Calculated properties

[PBE0] ScPb₂SbO₆ (space group No. 123), P4/mmm order with 67% unlike pairs: theoretical Eg = 4.13 eV
[hybrid DFT (HSE06)] ScAl₂N₃ (space group No. 156), on the lattice of GaAl2N3: theoretical Eg = 4.16 eV
[DFT (r2SCAN)] ZrNBr (zirconium nitride bromide), two-dimensional crystal: theoretical Eg = 2.21 eV
[HSE06@PBE] Ga₂AlAs₃ (space group No. 44), +1.6% uniaxial strain along [010], other dimensions held: theoretical Eg = 1.46 eV
[r²SCAN+SOC] Sr₃AsBi (space group No. 221): theoretical Eg = 0.00 eV
[DFT (r2SCAN)] ZnHgS₂ (space group No. 160): theoretical Eg = 0.78 eV
[HSE06@PBE] Si₈CGe₇ (space group No. 5), +0.75% biaxial strain in the (001) plane: theoretical Eg = 0.89 eV
[PBE0] Cu₃VSeS₃ (space group No. 160), +1.5% biaxial strain in the (0001) plane: theoretical Eg = 2.78 eV
[LAK] Pb₂Si₃C₄Ge (space group No. 156): theoretical Eg = 0.00 eV
[GW (G₀W₀@PBE)] Sc₂AlN₃ (space group No. 164): theoretical Eg = 1.34 eV
[GW (G₀W₀@PBE)] Zn₃SSe₂ (space group No. 156), +1% uniaxial strain along [1-100]: theoretical Eg = 2.34 eV
[DFT (r2SCAN)] InBN₂ (space group No. 39): theoretical Eg = 1.33 eV